First-principles data

r2SCAN with semicore states gives a Zn atom (bonded to 5 O at 1.90 to 2.48 Å) in InGaZnO<sub>4</sub> in a low-density amorphous state at 5.53 g/cm³ (defect-free quenched configuration #2) (remark: such values missed their lab check; a learned potential made the glass) a QCC C_Q for Zn-67 of 33.7 MHz.